DFT results

compound, system, theory, remark, film-center-to-bulk ratio of out-of-plane polarization [%]
short-circuited W(110)/Hf₀.₅Zr₀.₅O₂(001)/W(110) capacitor with a polar Pca2_1 film, "8 cation planes thick, ordered alloy, bcc W strained to fit the film, single domain, polarization counted from cubic fluorite, with Si in place of all the outermost cations at its top interface, polarized toward the top interface", r²SCAN+rVV10, not checked against measurements, 96
a shorted capacitor of polar (Pca21) Hf0.5Zr0.5O2 (001) between Mo(110) electrodes, "8 cation planes thick, ordered alloy, at +1% biaxial strain, bcc Mo strained to fit the film, abrupt single-domain model, polarization counted from cubic fluorite", r²SCAN+rVV10, not checked against measurements, 96
a shorted capacitor of polar (Pca21) HfO2 (001) between Si-ended WSi2(001) electrodes, "8 cation planes thick, tetragonal WSi2 strained to fit the film, abrupt single-domain model, polarization counted from cubic fluorite", r²SCAN+rVV10, not checked against measurements, 114